Computed values

## Cs2InSbCl6 in Fm-3m, (111) surface
r²SCAN+rVV10 results
E_surf: 0.14 J/m^2

## GeSb₃O₆ in P2₁, (012) face
r²SCAN results
E_surf: 0.18 J/m^2

## CaSrF in P4/nmm, (203) face
r²SCAN results
E_surf: 0.47 J/m^2

## Ni₂₈Nb₄Ta₅ in C2/m, (201̄) face, no spin
r²SCAN results
E_surf: 2.91 J/m^2

## GaIrSi₆ in R3̄, (101̄1) face
r²SCAN results
E_surf: 1.32 J/m^2

## Co2Sn3Te3 in R-3, (13-41) surface, no spin
r²SCAN results
remark: may be polar
E_surf: 0.80 J/m^2

## LaAsSe in Pnma, (101) face
r²SCAN+rVV10 results
E_surf: 0.72 J/m^2

## Al₃Ga₅Zn₄O₁₆ in R3m, (0001) face
r²SCAN results
remark: may be polar
E_surf: 1.87 J/m^2

## Sn₄NaAs₃ in R3̄m, (011̄5) face
r²SCAN results
E_surf: 0.41 J/m^2

## TiMgB₄ in Pmmm, (111) face
r²SCAN results
E_surf: 2.54 J/m^2

## BPH₄ in Pmma, (001) face
r²SCAN+rVV10 results
E_surf: 0.12 J/m^2

## 10H-SiC in P3m1, (01-11) surface
r²SCAN results
remark: may be polar
E_surf: 3.38 J/m^2
observed: SiC (hexagonal, P63mc): mean surface energy 3 J/m²

## orthorhombic BeSiN₂, (100) face
r²SCAN+rVV10 results
E_surf: 2.86 J/m^2

## CdSc2O4 in Pnma, (302) surface
r²SCAN results
E_surf: 1.21 J/m^2

## WCa₃O₆ in R3̄, (011̄2) face
r²SCAN+U results
E_surf: 1.09 J/m^2

## HfCrSbO₆ in P3̄1c, (101̄2) face
r²SCAN+U results
E_surf: 1.43 J/m^2

## Sn₂Ti₂Cd₃CaO₁₂ in P1, (111) face
r²SCAN results
E_surf: 1.34 J/m^2

## Sc₂CuTe₄ in Fd3̄m, (311) face
r²SCAN results
E_surf: 0.50 J/m^2

## Na₈LiC₃N₁₅ in R3m, (101̄0) face
r²SCAN results
remark: may be polar
E_surf: 0.55 J/m^2

## SnHfO₄ in P2₁2₁2, (102) face
r²SCAN results
E_surf: 1.66 J/m^2

## AlCuSi₂As₄ in P4̄2c, (103) face
r²SCAN results
E_surf: 0.83 J/m^2

## half-Heusler PtTiGe, (110) face
r²SCAN results
E_surf: 2.13 J/m^2

## V₆O₁₃ in Fmmm, (001) face
r²SCAN results
E_surf: 0.32 J/m^2

## NaCd2InS4 in I-42m, (001) surface
r²SCAN results
E_surf: 0.56 J/m^2

## CdAg₄Ba in Cmmm, (131) face
GGA-PBEsol results
E_surf: 0.73 J/m^2

## Ta6InSb in Pm-3, (100) surface
GGA-PBEsol results
E_surf: 2.24 J/m^2

## SrLaRh2O6 in Pmn21, (011) surface
r²SCAN results
E_surf: 1.41 J/m^2

## La4OsCI2 in P-3m1, (0001) surface
r²SCAN results
E_surf: 0.39 J/m^2

## Nb₂Ta₁₃ in P4₂/mnm, (100) face
r²SCAN results
E_surf: 2.77 J/m^2

## ZnCdSbAs in Pca2₁, (100) face
r²SCAN results
E_surf: 0.41 J/m^2

## TaWReBe in F-43m, (211) surface
r²SCAN results
E_surf: 2.16 J/m^2

## Sc2Cd2O in P-3m1, (01-13) surface
r²SCAN+rVV10 results
E_surf: 1.25 J/m^2